| compound | case | method | remark | result |
|---|---|---|---|---|
| amorphous In-Zn-O with In:Zn = 5:1 | O atom (bonded to 3 In and 1 Zn; 3.18 Å from the defect) at interstitial H (charge +1; as a hydroxyl; nearest metals In at 2.6 Å, In at 2.6 Å, In at 2.6 Å, In at 2.8 Å and Zn at 2.8 Å) | r2SCAN meta-GGA | not checked against measurements; a learned potential made the glass; includes a lasting rearrangement of the glass; without the cell's charged background, about 0.2 eV higher per unit of positive charge; with the core hole its sign may differ | initial-state O 1s core-level binding energy shift relative to the O average in the defect-free film 0.64 eV; O 1s binding energy shift in the initial-state approximation, relative to the same atom without the defect 0.20 eV |
| amorphous Ga-Zn oxide (Ga:Zn = 2:1) | O atom (bonded to 2 Ga and 1 Zn; to 3 Ga and 1 Zn without the defect; 3.06 Å from the defect) at an O vacancy (charge +2; the missing O was bonded to 2 Ga and 1 Zn; nearest metals Ga at 2.1 Å, Zn at 2.1 Å, Ga at 2.5 Å, Zn at 2.8 Å and Ga at 3.1 Å) | r2SCAN meta-GGA | not checked against measurements; a learned potential made the glass; includes a lasting rearrangement of the glass; without the cell's charged background, about 0.2 eV higher per unit of positive charge; with the core hole its sign may differ | initial-state O 1s core-level binding energy shift relative to the O average in the defect-free film 0.21 eV; O 1s binding energy shift in the initial-state approximation, relative to the same atom without the defect -0.04 eV |
| amorphous In-Ga-Zn-O (In:Ga:Zn = 3:2:1) | O atom (bonded to 2 In and 1 Ga; 2.43 Å from the defect) at an O vacancy holding two H (charge 0; as two H on metals; the missing O was bonded to 3 In and 1 Ga; nearest metals In at 2.1 Å, Ga at 2.2 Å, In at 2.4 Å, In at 2.4 Å and Ga at 3.7 Å) | r2SCAN meta-GGA | not checked against measurements; a learned potential made the glass; with the core hole its sign may differ | initial-state O 1s core-level binding energy shift relative to the O average in the defect-free film -0.47 eV; O 1s binding energy shift in the initial-state approximation, relative to the same atom without the defect -0.16 eV |
| amorphous In-Ga-Zn-O (In:Ga:Zn = 1:4:1) | O atom (bonded to 2 Ga and 1 Zn; 3.07 Å from the defect) at interstitial H (charge -1; as a hydroxyl; nearest metals Zn at 2.3 Å, Ga at 2.3 Å, In at 2.5 Å, Ga at 2.8 Å and Ga at 3.0 Å) | r2SCAN meta-GGA | not checked against measurements; a learned potential made the glass; metals trap two of the electrons, and in HSE06 such forms are almost never as stable as charge +1; without the cell's charged background, about 0.2 eV higher per unit of positive charge; with the core hole its sign may differ | initial-state O 1s core-level binding energy shift relative to the O average in the defect-free film 0.02 eV; O 1s binding energy shift in the initial-state approximation, relative to the same atom without the defect -0.05 eV |
| amorphous In-Zn oxide (In:Zn = 1:1) | O atom (bonded to 2 In and 1 Zn; 3.57 Å from the defect) at an O vacancy holding one H (charge +1; as H on metal; the missing O was bonded to 2 In and 2 Zn; nearest metals Zn at 1.9 Å, In at 2.1 Å, In at 2.2 Å, Zn at 2.3 Å and Zn at 3.0 Å) | r2SCAN meta-GGA | not checked against measurements; a learned potential made the glass; without the cell's charged background, about 0.2 eV higher per unit of positive charge; with the core hole its sign may differ | initial-state O 1s core-level binding energy shift relative to the O average in the defect-free film -0.19 eV; O 1s binding energy shift in the initial-state approximation, relative to the same atom without the defect 0.16 eV |
| amorphous In-Zn-O with In:Zn = 2:1 | O atom (bonded to 3 In and 1 Zn; 2.89 Å from the defect) at an O vacancy holding one H (charge -1; as H on metal; the missing O was bonded to 3 In; nearest metals In at 1.7 Å, In at 2.3 Å, In at 2.5 Å, In at 3.0 Å and In at 3.0 Å) | r2SCAN meta-GGA | not checked against measurements; a learned potential made the glass; the structure isn't a minimum in HSE06; it may ionize in a larger cell; metals trap two of the electrons, and in HSE06 such forms are almost never as stable as charge +1; without the cell's charged background, about 0.2 eV higher per unit of positive charge; with the core hole its sign may differ | initial-state O 1s core-level binding energy shift relative to the O average in the defect-free film 0.45 eV; O 1s binding energy shift in the initial-state approximation, relative to the same atom without the defect 0.18 eV |
| amorphous In-Ga-O with In:Ga = 1:5 | O atom (bonded to 2 In and 1 Ga; to 2 In and 2 Ga without the defect; 2.35 Å from the defect) at an O vacancy holding one H (charge -1; as H on metal; the missing O was bonded to 3 Ga; nearest metals Ga at 2.0 Å, Ga at 2.2 Å, Ga at 2.2 Å, Ga at 3.4 Å and In at 3.5 Å) | r2SCAN meta-GGA | not checked against measurements; a learned potential made the glass; it may ionize in a larger cell; metals trap two of the electrons, and in HSE06 such forms are almost never as stable as charge +1; without the cell's charged background, about 0.2 eV higher per unit of positive charge; with the core hole its sign may differ | initial-state O 1s core-level binding energy shift relative to the O average in the defect-free film -0.37 eV; O 1s binding energy shift in the initial-state approximation, relative to the same atom without the defect -0.28 eV |
| amorphous Ga-Zn oxide (Ga:Zn = 1:5) | interstitial H (charge -1; with two electrons trapped on metals) | r2SCAN meta-GGA | not checked against measurements; a learned potential made the glass; without the cell's charged background, about 0.2 eV higher per unit of positive charge; with the core hole its sign may differ; some sites may ionize in a larger cell; most sites include a lasting rearrangement of the glass; most sites are probably less stable than at charge +1 | initial-state O 1s binding energy shift (averaged over non-hydroxyl O within 4 Å of the defect, relative to the same atoms in the defect-free structure, mean of 30 sites) -0.04 eV; initial-state O 1s core-level shift (CLS) in binding energy, averaged over non-OH O within a 4 Å radius of the defect versus the same atoms in the pristine host, lowest among 30 defect sites -0.22 eV; defect-induced change in the average initial-state 1s binding energy of the same non-hydroxyl oxygen atoms within 4 Å of the defect (maximum across 30 sites) 0.16 eV |